DFT results

Formula & System & Method & Remark & Kinetic energy of the slab (at 72.8 fs) [eV] & Kinetic energy of the slab (at 88.6 fs) [eV] & Kinetic energy of the slab (at 114.9 fs) [eV] & Kinetic energy of the slab (at 139.1 fs) [eV] & Kinetic energy of the slab (at 220.1 fs) [eV] & Kinetic energy of the slab (at 261.8 fs) [eV] \\
\hline
rearranged amorphous SiO2 with F & one impact of a neutral 5 eV O atom, incidence ⊥ surface, F 0.56 Å off the incident axis at depth 1.4 Å, Si 0.92 Å off it at depth 2.3 Å, slab T = 0 K, depth from the top host atom (+ below, − above) & r2SCAN molecular dynamics & the total energy wasn't well conserved; one trajectory, not a mean; a learned potential made the glass & 1.12 & 1.52 & 2.25 & 1.61 & 2.03 & 1.82 \\